DFT results

bare tetragonal W2N(001), of the β-Mo2N type, recoil ejection of N from the surface, 1.46 nm² slab at 0 K, outermost N with 5 bonds to substrate W, launched at 8.519 eV along the outward normal, single run
functional: r²SCAN molecular dynamics
normal kinetic energy of the N atom at 5.07 fs: 7.56 eV
normal kinetic energy of the N atom at 10.66 fs: 5.59 eV
normal kinetic energy of the N atom at 16.23 fs: 3.55 eV
normal kinetic energy of the N atom at 25.42 fs: 1.56 eV
normal kinetic energy of the N atom at 39.46 fs: 0.67 eV
normal kinetic energy of the N atom at 59.11 fs: 0.41 eV